Within HSE06 with r2SCAN's spin-orbit shift, 1L-YOI/1L-HfS3 is found to have a calculated Eg(HfS3) of 1.94 eV and a calculated Eg(YOI) of 4.44 eV.